Simulation summary

formula & space group & case & functional & remark & result \\
\hline
Ca3VN3 & Cmcm & Sn substituting for V, 1 in 4 & r²SCAN & - & net spin moment of the cell 1 μB; largest spin moment on one atom 0.120 μB \\
LuBi$_2$O$_4$At & P4/mmm, #123 & $\mathrm{Pb_{Bi}}$, site fraction 1/8 & PBEsol & doubtful & net spin moment of the cell 0.333 μB; largest spin moment on one atom 0.081 μB \\
zinc-blende GaAs & F-43m & Ti substituting for Ga, 1 in 16 & MGGAC & - & net spin moment of the cell 1 μB; largest spin moment on one atom 0.864 μB \\
CuSbF$_6$ & Fm$\bar{3}$m, #225 & neutral $\mathrm{V_{F}}$, 32 atoms/cell & HSEsol & - & net spin moment of the cell 1 μB; largest spin moment on one atom 0.588 μB \\
Cs$_2$NaMnH$_6$ & P$\bar{3}$m1, #164 & neutral $\mathrm{V_{H}}$, 30 atoms/cell & GAM & - & net spin moment of the cell 13 μB; largest spin moment on one atom 4.117 μB \\
RbK2TeH & P4/mmm & I substituting for Te, 1 in 8 & PBEsol & doubtful & net spin moment of the cell 0.250 μB; largest spin moment on one atom 0.010 μB \\
Ac$_2$SiBr$_2$ & - & neutral $\mathrm{V_{Br}}$ in a sheet, 35 atoms/cell & HISS & doubtful & net spin moment of the cell 1 μB \\
SnGe4Si7 & P3m1 & neutral Si vacancy (site 2 of 7), 36-atom cell & mBEEF & doubtful: the moment doesn't fit the electron count, so bands are partly filled on this k-mesh & net spin moment of the cell 0.645 μB; largest spin moment on one atom 0.163 μB \\
KNa$_2$YCl$_6$ & R3, #146 & $\mathrm{Te_{Cl}}$ (site 1 of 2), site fraction 1/18 & r²SCAN & - & net spin moment of the cell 1 μB; largest spin moment on one atom 0.640 μB \\
Cu2SiS3 & Cmc21 & V substituting for Si, 1 in 6 & r2SCAN+rVV10 & - & net spin moment of the cell 1 μB; largest spin moment on one atom 1.173 μB \\
SrPdF$_6$ & R$\bar{3}$, #148 & neutral $\mathrm{V_{Sr}}$, 32 atoms/cell & r²SCAN & - & net spin moment of the cell 2 μB; largest spin moment on one atom 0.264 μB \\
Sr3ZnPtO6 & R-3c & Rh substituting for Pt, 1 in 4 & LDA & - & net spin moment of the cell 1 μB; largest spin moment on one atom 0.477 μB \\
CaMoO$_4$ & C2/m, #12 & $\mathrm{Na_{Ca}}$ (site 1 of 2), site fraction 1/4 & PBEsol & - & net spin moment of the cell 1 μB; largest spin moment on one atom 0.232 μB \\
CsK$_2$ScP$_2$O$_8$ & P$\bar{3}$m1, #164 & $\mathrm{Sr_{K}}$, site fraction 1/4 & rev-vdW-DF2 & doubtful & net spin moment of the cell 0.997 μB \\
Bi$_2$SSeI$_2$ & - & $\mathrm{Te_{I}}$ (site 2 of 2) in a sheet, site fraction 1/12 & BLYP & - & net spin moment of the cell 0.999 μB; largest spin moment on one atom 0.406 μB \\
ScVO$_4$ & C2/c, #15 & $\mathrm{Ge_{V}}$, site fraction 1/4 & mBEEF & - & net spin moment of the cell 1 μB; largest spin moment on one atom 0.118 μB \\
Ba2LuInSe5 & P21 & neutral In vacancy, 36-atom cell & r2SCAN+D3(BJ) & - & net spin moment of the cell 1 μB; largest spin moment on one atom 0.374 μB \\
Mg$_2$Y$_3$CrS$_8$ & R$\bar{3}$m, #166 & neutral $\mathrm{V_{S}}$ (next to 1 Mg and 3 Y), 28 atoms/cell & r²SCAN & - & net spin moment of the cell 6 μB; largest spin moment on one atom 2.979 μB \\
WNiAl$_2$ & Fm$\bar{3}$m, #225 & $\mathrm{Mn_{Ni}}$, Mn doping level: 25% & WC & doubtful & net spin moment of the cell 3.88 μB \\
Cd$_2$ZnSe$_3$ & P31m, #157 & $\mathrm{As_{Se}}$ (next to 3 Cd and 1 Zn), site fraction 1/18 & LDA & doubtful & net spin moment of the cell 0.488 μB; largest spin moment on one atom 0.216 μB \\
Rb$_2$PdF$_2$Cl$_2$ & Cmmm, #65 & $\mathrm{S_{Cl}}$, site fraction 1/8 & PBEsol & - & net spin moment of the cell 1 μB; largest spin moment on one atom 0.407 μB \\
Gd$_2$Ti$_2$O$_7$ pyrochlore & - & vanadium dopant on a titanium site, site fraction 1/8 & PBEsol & - & net spin moment of the cell 57 μB; largest spin moment on one atom 6.829 μB \\
Cu$_2$PtC$_6$N$_8$H$_6$ & P$\bar{3}$m1, #164 & neutral $\mathrm{V_{H}}$, 69 atoms/cell & rVV10 & - & net spin moment of the cell 1 μB; largest spin moment on one atom 0.388 μB \\
t-ZrO$_2$ & - & $\mathrm{Ni_{Zr}}$, site fraction 1/8 & PBEsol & doubtful & net spin moment of the cell 4 μB; largest spin moment on one atom 1.981 μB \\
Fr$_2$HCl & R$\bar{3}$m, #166 & neutral $\mathrm{Fr_{i}}$, 28 atoms/cell & SOGGA & doubtful: the moment doesn't fit the electron count, so bands are partly filled on this k-mesh & net spin moment of the cell 0.750 μB; largest spin moment on one atom 0.024 μB \\
beta-CuCNS & P6$_3$mc, #186 & $\mathrm{I_{S}}$, site fraction 1/8 & LDA & - & net spin moment of the cell 1 μB; largest spin moment on one atom 0.533 μB \\
BiNbO4 & I41/a & neutral Nb-on-Bi antisite, 24-atom cell & r2SCAN+D3(BJ) & - & net spin moment of the cell 2 μB; largest spin moment on one atom 1.211 μB \\
FeSO$_4$ & Pnma, #62 & neutral $\mathrm{H_{i}}$, 48 atoms/cell & r²SCAN & - & net spin moment of the cell 31 μB; largest spin moment on one atom 3.498 μB \\
InAl$_2$N$_3$ & R3, #146 & $\mathrm{Cd_{Al}}$ (site 2 of 2), site fraction 1/8 & r²SCAN & doubtful: the moment doesn't fit the electron count, so bands are partly filled on this k-mesh & net spin moment of the cell 0.750 μB; largest spin moment on one atom 0.208 μB \\
Ge & P$\bar{3}$m1, #164 & $\mathrm{Ta_{Ge}}$, site fraction 1/36 & r²SCAN & - & net spin moment of the cell 1 μB; largest spin moment on one atom 0.576 μB \\
Hf3VO8 & C2/m & S substituting for O (site 3 of 3), 1 in 32 & r2SCAN+D3(BJ) & - & net spin moment of the cell 4 μB; largest spin moment on one atom 0.878 μB \\
coesite (SiO$_2$) & - & $\mathrm{Bi_{Si}}$ (site 2 of 2), site fraction 1/8 & r2SCAN+rVV10 & - & net spin moment of the cell 1 μB; largest spin moment on one atom 0.236 μB \\